First-principles data

formula; space group; case; method; remark; theoretical widest gap near the Fermi level [eV]; theoretical gap between filled and empty levels [eV]; expt.
ordered Si₀.₅Ge₀.₅; P3m1, no. 156; antimony-on-silicon substitution (site 3 of 8), 1-in-24 replacement; DFT (PBEsol); -; 0.234; 0.000; Si0.5Ge0.5 (alloy, amorphous): optical gap 1.43 eV (film, hydrogenated a-Si,Ge:H, about 50 at.% Ge, magnetron sputtered, Tauc plot)
LaSi₂NbO₈; I-4m2, no. 119; germanium-on-silicon substitution (site 1 of 2), 1-in-8 replacement; DFT (PBEsol); -; 2.361; 2.361; -
ordered WS₁.₅Se₀.₅; P3m1, no. 156; -; rev-vdW-DF2; -; 0.905; 0.905; -
ordered In₀.₇₅Ga₀.₂₅Se₀.₇₅S₀.₂₅; P3m1, no. 156; zinc-on-gallium substitution, 1-in-4 replacement; PBE+D3(BJ); doubtful: the moment doesn't fit the electron count, so bands are partly filled on this k-mesh; 0.340; 0.000; -